{"formula": "underdense amorphous InGaZnO4 of density 5.24 g/cm³", "case": "Ga atom (neighbours O at 1.84, 1.85, 1.86 and 1.86 Å; nearest metal In at 3.04 Å; 1.95 Å from the defect) at an O vacancy (charge +2; the missing O was bonded to 2 In, 1 Ga and 1 Zn; nearest metals Zn at 1.9 Å, Ga at 2.0 Å, In at 2.3 Å, In at 3.1 Å and In at 3.6 Å)", "xc": "r2SCAN ΔSCF", "remark": "not checked against measurements; a learned potential made the glass; includes a lasting rearrangement of the glass; without the cell's charged background, about 0.2 eV higher per unit of positive charge", "core-level Ga 2p binding-energy shift (relative to its element's mean in the defect-free film) [eV]": -0.56}
{"formula": "monoclinic Ga2O3", "case": "gallium self-interstitial next to indium substituting for gallium (Ga_i–In_Ga), charge +1, on the Ga site with 6 O at 1.94 to 2.07 Å, atom: Ga with 4 O at 1.86 to 2.13 Å and 1 Ga at 2.26 Å, part of the defect", "xc": "PBEsol ΔSCF on r2SCAN geometries", "remark": "such values missed their lab check, which had only other elements", "core-level Ga 2p binding-energy shift (relative to the mean over Ga's sites in the perfect crystal) [eV]": -0.20}
{"formula": "non-crystalline In-Ga oxide of metal composition In:Ga = 1:1", "case": "Ga atom (neighbours O at 1.82, 1.89 and 1.93 Å; H at 1.56 Å; nearest metal Ga at 2.88 Å; 1.56 Å from the defect) at an O vacancy holding one H (charge +1; as H on metal; the missing O was bonded to 2 In and 2 Ga; nearest metals In at 2.2 Å, Ga at 2.4 Å, Ga at 2.4 Å, In at 2.8 Å and Ga at 3.4 Å)", "xc": "HSE06 ΔSCF on r2SCAN geometries", "remark": "not checked against measurements; a learned potential made the glass; without the cell's charged background, about 0.2 eV higher per unit of positive charge", "core-level Ga 2p binding-energy shift (relative to its element's mean in the defect-free film) [eV]": -0.15}
{"formula": "amorphous mixed oxide of indium, gallium and zinc in the atomic proportions 1:2:1", "case": "nearest metal to an H on metal at an O vacancy holding one H (charge -1; with two electrons trapped on metals)", "xc": "LAK ΔSCF on r2SCAN geometries", "remark": "not checked against measurements; a learned potential made the glass; without the cell's charged background, about 0.2 eV higher per unit of positive charge; some sites may ionize in a larger cell; some sites aren't minima in HSE06; some sites include a lasting rearrangement of the glass; most sites are probably less stable than at charge +1", "core-level Ga 2p binding-energy shift (relative to its element's mean in the defect-free film, mean over 8 sites where that is Ga) [eV]": -0.31, "core-level Ga 2p binding-energy shift (relative to its element's mean in the defect-free film, lowest of 8 sites where that is Ga) [eV]": -0.62, "core-level Ga 2p binding-energy shift (relative to its element's mean in the defect-free film, highest of 8 sites where that is Ga) [eV]": -0.10}